Calculated properties

G0W0@ωB97X-D3(BJ)//ωB97X-D3(BJ) predicts that gaseous Ni(CO)2(SMe2) (name: dicarbonyl(dimethyl sulfide)nickel) (remark: not checked against measurements) has a binding energy of occupied level 7 (counted from the highest, with levels of like energy grouped) of 12.5 eV, a binding energy of occupied level 8 (counted from the highest, with levels of like energy grouped) of 13.5 eV, a binding energy of occupied level 9 (counted from the highest, with levels of like energy grouped) of 14.2 eV, a binding energy of occupied level 10 (counted from the highest, with levels of like energy grouped) of 14.9 eV, a binding energy of occupied level 11 (counted from the highest, with levels of like energy grouped) of 15.1 eV and a binding energy of occupied level 12 (counted from the highest, with levels of like energy grouped) of 15.2 eV. r2SCAN on HSE06 geometries predicts that a defect pair of an aluminum dopant on a zirconium site and a tantalum dopant on a zirconium site in monoclinic zirconia (P2_1/c) (charge -1, spin 1/2, about C1 symmetry, nucleus: Zr with 7 O at 2.04 to 2.28 Å, 3.4 Å from the atom with the most spin) (remark: not checked against measurements) has a quadrupole coupling eQVzz/h of ⁹¹Zr of -20.0 MHz. HSE06 ΔSCF on r2SCAN+rVV10 geometries predicts that an N atom (in C3H8HfN; bonded to 2 C and Hf) of the adsorbed product of the step O-H* + (O)2Hf(NEtMe)2* → (O)3Hf(NEtMe)* + HNEtMe (earlier: Hf(NEtMe)4 binds at O-H and loses NEtMe as HNEtMe, then the grafted group loses NEtMe as HNEtMe to another O-H) on monoclinic HfO2(001) hydroxylated to 7.6 bridged OH groups/nm² (0.95 nm⁻² coverage) (remark: not checked against measurements; the product may have lower forms) has a core-level N 1s binding-energy shift (relative to N bonded to 2 C and Hf in gaseous Hf(NEtMe)4) of 0.00 eV. r2SCAN gives a Zn atom (with a share of the trapped electrons; neighbours O at 1.90 and 1.94 Å; nearest metal Ga at 2.42 Å; 1.59 Å from the defect) at an O vacancy (charge 0; the missing O was bonded to 1 Ga and 3 Zn; nearest metals Zn at 1.6 Å, Ga at 1.6 Å, Zn at 2.4 Å, Zn at 2.4 Å and Ga at 3.2 Å) in amorphous Ga-Zn oxide (Ga:Zn = 1:5) (remark: such values missed their lab check; a learned potential made the glass) a quadrupole coupling C_Q of ⁶⁷Zn of 47.4 MHz and a field-gradient asymmetry η of 0.06. PBE0-D3(BJ)/SMD//B3LYP-D4 with no outer waters predicts that the binding of the H2PO4⁻ anion to [Bi(H2PO4)(H2O)7]²⁺ yielding [Bi(H2PO4)2(H2O)4]⁺ + 3 H2O in water (ligand, in any protonation state: phosphate) (remark: the same calculation in ωB97M-V/SMD missed its lab check; the method's mean absolute error on like measurements is 10.0 log units) has a log10 of the binding constant at 25 °C of 11.4. r2SCAN predicts that an O atom (bonded to 3 In; 2.97 Å from the defect) at interstitial H (charge -1; as H on metal; nearest metals In at 1.8 Å, Ga at 2.3 Å, In at 2.9 Å, In at 2.9 Å and In at 3.7 Å) in a-InGaZnO (In:Ga:Zn = 10:1:1) (remark: such values missed their lab check; a learned potential made the glass; usually not the lowest form at this charge) has a quadrupole coupling C_Q of ¹⁷O of 4.40 MHz and a field-gradient asymmetry η of 0.56. r2SCAN+rVV10//rev-vdW-DF2 predicts that the SiCl3–Cl bond-breaking step SiCl4* → SiCl3* + Cl* on Si-terminated Mo3Si(110) with 3.0 CO nm⁻² preadsorbed (A = 1.35 nm²) (remark: the same calculation in rev-vdW-DF2 missed its lab check on clean surfaces' barriers; DFT didn't follow the whole path) has an activation barrier from the adsorbed reactant of 0.44 eV. r2SCAN gives a defect pair of an aluminum dopant on a zinc site and a lithium dopant on a zinc site in wurtzite zinc oxide (charge 0, Cs symmetry, local vibrational mode: the 9th highest of 10, in a phonon gap) a share of the mode's kinetic energy (on the defect's Al) of 0.31, a share of the mode's kinetic energy (on an O 1.80 Å from the defect's Al, the higher in share of 2 such) of 0.14, a share of the mode's kinetic energy (on an O 1.79 Å from the defect's Al) of 0.13, a share of the mode's kinetic energy (on a nearby Zn) of 0.07, a share of the mode's kinetic energy (on an O 1.80 Å from the defect's Al, the lower in share of 2 such) of 0.06 and a share of the mode's kinetic energy (on an O 1.76 Å from the defect's Al) of 0.03. PBEsol (partly with r2SCAN force constants) + T-matrix and Boltzmann transport predicts that a sulfur dopant on a carbon site in 3C-silicon carbide (charge state +1, 1 unpaired electron, free-carrier scattering neglected) (remark: the same calculation in r2SCAN missed its lab check on dopants that give free carriers; the defect's scattering is probably a little low; leaves out scattering by the defect's spin or reorientation; may not be converged in the phonon mesh) has a threshold defect concentration (lowering the lattice thermal conductivity at 300 K by 10%) of 8.1e+18 cm⁻³ and a threshold defect concentration (lowering the lattice thermal conductivity at 300 K by 50%) of 1.8e+20 cm⁻³. a mean-field microkinetic model on RPBE//rev-vdW-DF2 (worse than guessing on published processes) predicts that thermal ALD of Ti5Si3 on Si/Ti-terminated Ti5Si3(0001) from TiCl4, then SiH4, then H2 (doses: 10 Pa for 2 s then 100 Pa for 10 s then 100 Pa for 10 s, with 5 s purges) (remark: this model missed its lab check; some by-products' volatility is assumed; no growth of Ti5Si3; that may be false, as this functional puts deposition too far uphill) has a net Si growth per cycle (100 °C) of 0.00 atoms/nm² and a net Ti growth per cycle (100 °C) of 0.00 atoms/nm². RPBE//rev-vdW-DF2 gives the reaction Ni(tmeda)Cl2* + Si* → Ni(tmeda)Cl* + SiCl* on Ni/Si-terminated NiSi(111) precovered with 2.6 Si per nm² (1.54 nm² cell, tmeda: tetramethylethylenediamine) (remark: the clean surface's cell may differ in width; the clean surface's value is doubtful; further bonds break past the saddle; it binds differently on the clean surface) an energy of the transition state less that on the clean surface, both relative to the gas of 0.26 eV. RPBE//r2SCAN+rVV10 predicts that the reaction Zr* + 4 F* + NMe3(g) → Zr vacancy + ZrF4(NMe3)(g) at a top Zr atom (originally bonded to 6 F) on (100) face of β-ZrF4 (cell area 1.54 nm²) (remark: not checked against measurements) has an overall reaction energy per atom removed of 0.07 eV. PBEsol ΔSCF on r2SCAN+rVV10 geometries gives a surface N atom (bonded to 3 Al, and to C of the adsorbate; 0.1 Å above the adsorbate-free surface's top heavy atom) beside intact adsorbed Mo(CO)6 on bare AlN(10-10) (coverage 1.08 per nm²) (remark: its lab check passed, but had no case like this; a bond of the surface opens) a core-level N 1s binding energy (from the vacuum level of the adsorbate-free surface, calibrated to one measured line) of 402.71 eV and a core-level N 1s binding-energy shift (relative to the substrate's own line) of 1.35 eV. r2SCAN gives the 96 O atoms in a-InGaZnO (In:Ga:Zn = 1:3:2) (undefected host, quenched structure no. 6) (remark: such values missed their lab check; a learned potential made the glass) a mean size of the quadrupole coupling C_Q of ¹⁷O (over all) of 4.14 MHz, a mean size of the quadrupole coupling C_Q of ¹⁷O (over the 59 bonded to 3 metals) of 4.91 MHz and a mean size of the quadrupole coupling C_Q of ¹⁷O (over the 37 bonded to 4 metals) of 2.91 MHz. r2SCAN+rVV10 gives the reaction ZnEt* → Zn* + Et* (further dissociation; following ZnEt2 → ZnEt* + Et*; the grafted Zn is bonded to three Co of the surface) on bare Co(0001) surface (surface supercell of 0.84 nm²) a zero-point correction to the activation barrier of -0.06 eV and a zero-point correction to the reaction energy of -0.04 eV. HSE06 ΔSCF on r2SCAN+rVV10 geometries predicts that an O atom (in OH; bonded to H, and to 3 La of the surface; donating an H bond to O) of reacted H2O2 (split into 2 × OH (on La)) on bare h-La2O3(0001) (0.83 nm⁻² coverage) (remark: its lab check passed, but had no case like this; other products may be lower; a little less sure, as it converged slowly) has a core-level O 1s binding energy (from the vacuum level of the adsorbate-free surface, calibrated to one measured line) of 535.13 eV.